Compound, Symmetry, Case, Theory, Remark, Result
Hf2WPd, "Cmmm, No. 65", -, PBEsol+DMFT, -, largest long-lived d-shell local moment in the paramagnetic state 0.012 Bohr magnetons; maximum instantaneous local moment of a d shell 0.793 Bohr magnetons; mass enhancement factor 1.004
NiCuTe, "F-43m, No. 216", -, PBEsol+DMFT, -, largest long-lived d-shell local moment in the paramagnetic state 0.075 Bohr magnetons; maximum instantaneous local moment of a d shell 0.928 Bohr magnetons; mass enhancement factor 1.206
VMo5, "Cmmm, No. 65", -, PBEsol+DMFT, -, largest long-lived d-shell local moment in the paramagnetic state 0.135 Bohr magnetons; maximum instantaneous local moment of a d shell 1.826 Bohr magnetons; mass enhancement factor 1.130
CoRh3Se8, "R-3m, No. 166", -, PBEsol+DMFT, -, largest long-lived d-shell local moment in the paramagnetic state 0.113 Bohr magnetons; maximum instantaneous local moment of a d shell 1.334 Bohr magnetons; mass enhancement factor 1.089
Ti2Ru3IrAl2, "I-4m2, No. 119", -, PBEsol+DMFT, -, largest long-lived d-shell local moment in the paramagnetic state 0.065 Bohr magnetons; maximum instantaneous local moment of a d shell 1.521 Bohr magnetons; mass enhancement factor 1.101
Hf2Mn3Ir, "R-3m, No. 166", biaxially strained by -2% in the (11-20) plane, PBEsol+DMFT, not the ground state, largest long-lived d-shell local moment in the paramagnetic state 1.893 Bohr magnetons; maximum instantaneous local moment of a d shell 2.685 Bohr magnetons; mass enhancement factor 3.676
LaYMn2Ru2P4, C222, -, PBEsol+DMFT, -, largest long-lived d-shell local moment in the paramagnetic state 0.387 Bohr magnetons; maximum instantaneous local moment of a d shell 1.939 Bohr magnetons; mass enhancement factor 1.293
W2Mo, Cmcm, -, PBEsol+DMFT, -, largest long-lived d-shell local moment in the paramagnetic state 0.059 Bohr magnetons; maximum instantaneous local moment of a d shell 1.714 Bohr magnetons; mass enhancement factor 1.033
pyrochlore Lu2V2O7, -, P = 12 GPa, PBEsol+DMFT, -, largest long-lived d-shell local moment in the paramagnetic state 0.978 Bohr magnetons; maximum instantaneous local moment of a d shell 1.527 Bohr magnetons
NbCo2Zn, "Fm-3m, No. 225", -, PBEsol+DMFT, -, largest long-lived d-shell local moment in the paramagnetic state 0.384 Bohr magnetons; maximum instantaneous local moment of a d shell 1.733 Bohr magnetons; mass enhancement factor 1.664
RuAg4, "R-3m, No. 166", -, PBEsol+DMFT, -, largest long-lived d-shell local moment in the paramagnetic state 0.673 Bohr magnetons; maximum instantaneous local moment of a d shell 1.716 Bohr magnetons; mass enhancement factor 1.531
AlZr2Ti, "P4/mmm, No. 123", -, PBEsol+DMFT, -, largest long-lived d-shell local moment in the paramagnetic state 0.195 Bohr magnetons; maximum instantaneous local moment of a d shell 1.650 Bohr magnetons; mass enhancement factor 1.087
SrTiNiAs2, "I-4m2, No. 119", -, PBEsol+DMFT, -, largest long-lived d-shell local moment in the paramagnetic state 0.079 Bohr magnetons; maximum instantaneous local moment of a d shell 1.614 Bohr magnetons; mass enhancement factor 1.318
TiMo2SiC4, "P3m1, No. 156", -, PBEsol+DMFT, -, largest long-lived d-shell local moment in the paramagnetic state 0.086 Bohr magnetons; maximum instantaneous local moment of a d shell 1.734 Bohr magnetons; mass enhancement factor 1.081
MgCdCo2O4, "R3m, No. 160", -, PBEsol+DMFT, not the ground state, largest long-lived d-shell local moment in the paramagnetic state 2.858 Bohr magnetons; maximum instantaneous local moment of a d shell 2.883 Bohr magnetons
TiV5, P2/m, -, PBEsol+DMFT, -, largest long-lived d-shell local moment in the paramagnetic state 0.536 Bohr magnetons; maximum instantaneous local moment of a d shell 1.990 Bohr magnetons; mass enhancement factor 1.368
V3W5, "Im-3m, No. 229", -, PBEsol+DMFT, -, largest long-lived d-shell local moment in the paramagnetic state 0.060 Bohr magnetons; maximum instantaneous local moment of a d shell 1.781 Bohr magnetons; mass enhancement factor 1.091
ScV3O6, "R3, No. 146", -, PBEsol+DMFT, -, largest long-lived d-shell local moment in the paramagnetic state 1.917 Bohr magnetons; maximum instantaneous local moment of a d shell 2.144 Bohr magnetons
Ti2Co3Al, "Cmmm, No. 65", -, PBEsol+DMFT, -, largest long-lived d-shell local moment in the paramagnetic state 0.401 Bohr magnetons; maximum instantaneous local moment of a d shell 1.602 Bohr magnetons; mass enhancement factor 1.635
HfZrV2Sn2, "Cmcm, No. 63", -, PBEsol+DMFT, -, largest long-lived d-shell local moment in the paramagnetic state 0.411 Bohr magnetons; maximum instantaneous local moment of a d shell 1.976 Bohr magnetons; mass enhancement factor 1.338
MoAu2Cu, P4mm, -, PBEsol+DMFT, -, largest long-lived d-shell local moment in the paramagnetic state 0.208 Bohr magnetons; maximum instantaneous local moment of a d shell 1.810 Bohr magnetons; mass enhancement factor 1.115
ordered Zr0.75Ti0.25N, "Pmm2, No. 25", -, PBEsol+DMFT, -, largest long-lived d-shell local moment in the paramagnetic state 0.081 Bohr magnetons; maximum instantaneous local moment of a d shell 1.400 Bohr magnetons; mass enhancement factor 1.057
3R-MoSe2, R3m, +1.5% uniaxial strain along [11-20], PBEsol+DMFT, -, largest long-lived d-shell local moment in the paramagnetic state 0.000 Bohr magnetons; maximum instantaneous local moment of a d shell 1.760 Bohr magnetons
FePtNi10, "C2/m, No. 12", -, PBEsol+DMFT, -, largest long-lived d-shell local moment in the paramagnetic state 2.768 Bohr magnetons; maximum instantaneous local moment of a d shell 2.932 Bohr magnetons
HfNb2O4, "I4_1/amd, No. 141", -, PBEsol+DMFT, -, largest long-lived d-shell local moment in the paramagnetic state 0.128 Bohr magnetons; maximum instantaneous local moment of a d shell 1.568 Bohr magnetons; mass enhancement factor 1.187
A15 V3Ga, -, biaxially strained by +3% in the (001) plane, PBEsol+DMFT, -, largest long-lived d-shell local moment in the paramagnetic state 0.420 Bohr magnetons; maximum instantaneous local moment of a d shell 1.930 Bohr magnetons; mass enhancement factor 1.410
ordered W0.5Mo0.5S2, "Amm2, No. 38", -, PBEsol+DMFT, -, largest long-lived d-shell local moment in the paramagnetic state 0.032 Bohr magnetons; maximum instantaneous local moment of a d shell 1.719 Bohr magnetons
Ni10SnGe, C2/m, -, PBEsol+DMFT, -, largest long-lived d-shell local moment in the paramagnetic state 0.197 Bohr magnetons; maximum instantaneous local moment of a d shell 1.021 Bohr magnetons; mass enhancement factor 1.801
Cu3Au-type Ni3In, -, -1.2% uniaxial strain parallel to [001], PBEsol+DMFT, -, largest long-lived d-shell local moment in the paramagnetic state 0.209 Bohr magnetons; maximum instantaneous local moment of a d shell 1.002 Bohr magnetons; mass enhancement factor 1.897
Rb2LiMoF6, Fm-3m, -, PBEsol+DMFT, -, largest long-lived d-shell local moment in the paramagnetic state 2.859 Bohr magnetons; maximum instantaneous local moment of a d shell 2.955 Bohr magnetons
CoIr3Pt8, C2/m, -, PBEsol+DMFT, -, largest long-lived d-shell local moment in the paramagnetic state 1.584 Bohr magnetons; maximum instantaneous local moment of a d shell 1.904 Bohr magnetons; mass enhancement factor 1.609
RuB2, "Pmmn, No. 59", sheared by +2.25% between the [001] and [100] axes, PBEsol+DMFT, -, largest long-lived d-shell local moment in the paramagnetic state 0.044 Bohr magnetons; maximum instantaneous local moment of a d shell 1.504 Bohr magnetons; mass enhancement factor 1.074